Computed values

r2SCAN gives an O atom (bonded to 1 In and 2 Ga; 3.30 Å from the defect) at interstitial H (charge -1; as a hydroxyl; nearest metals Ga at 2.5 Å, Zn at 2.5 Å, Ga at 2.9 Å, Zn at 2.9 Å and Zn at 3.2 Å) in underdense amorphous InGaZnO4 of density 4.75 g/cm³ (remark: not checked against measurements; a learned potential made the glass; metals trap two of the electrons, and in HSE06 such forms are almost never as stable as charge +1; includes a lasting rearrangement of the glass; without the cell's charged background, about 0.2 eV higher per unit of positive charge; with the core hole its sign may differ) an initial-state chemical shift of the O 1s binding energy from its mean in the defect-free film of 0.47 eV and a change in the atom's initial-state O 1s binding energy on introducing the defect of 0.10 eV.